Calculated properties

We ran r²SCAN on Ba4Cu3TiO9 (space group Pm-3n) and found that its mean combined spin moment of each Cu atom and the polarization it induces is 0.61 Bohr magnetons.

We ran r²SCAN on CoGaAlS4 (space group P4_122) and found that its mean combined spin moment of each Co atom and the polarization it induces is 2.93 Bohr magnetons.

We ran r²SCAN on Rb2CoCrSe4 (space group Fddd) (remark: With all its spins parallel, the crystal lies 36 meV per spin above this order in r2SCAN+rVV10, which is far less than in the model. So its spins don't follow the model, and none of these values can be relied on) and found that its mean combined spin moment of each Co atom and the polarization it induces is 2.74 Bohr magnetons and its mean combined spin moment of each Cr atom and the polarization it induces is 1.78 Bohr magnetons.

We ran r²SCAN+U on CdFe(SO4)2 (space group C2/m) and found that its mean combined spin moment of each Fe atom and the polarization it induces is 4 Bohr magnetons.

When Cu5NiCl12 (space group C2/m) is calculated with r²SCAN+U+rVV10, the mean combined spin moment of each Ni atom and the polarization it induces is 2 Bohr magnetons.

We ran r²SCAN+U on HfTaMoO6 (space group P-31c) and found that its mean combined spin moment of each Mo atom and the polarization it induces is 3 Bohr magnetons.

When BaCrP2O7 (space group P-1) is calculated with r²SCAN+U, the mean combined spin moment of each Cr atom and the polarization it induces is 4 Bohr magnetons.

We ran r²SCAN on K3Na2AgF9 (space group C2/m) and found that its mean combined spin moment of each Ag atom and the polarization it induces is 0.99 Bohr magnetons.